At the r²SCAN+rVV10 level, a 2-atom Mn cluster on monolayer WSe2 (lowest form found, unreacted with the surface) (remark: this method missed its lab check) shows an energy gain per atom on clustering of isolated adatoms (positive if clustering is favorable) of 0.44 eV, an energy cost of splitting off one atom as an isolated adatom of 0.87 eV and a mean adsorption energy per atom relative to free atoms (positive = exothermic) of 0.96 eV.

According to r²SCAN on r²SCAN+rVV10 geometries, an O atom (in ClMoO2; bonded to Mo, and to Zn of the surface) of the adsorbed product of the step O-H* + MoO2Cl2 → O-MoO2Cl* + HCl on hydroxylated wurtzite ZnO(0001) (5.6 bridging OH/nm²) (coverage 0.92 per nm²) (remark: the slab has an unscreened polarization field; the product may have lower forms) has a ground-state partial charge on O from Bader analysis of -1.01 e.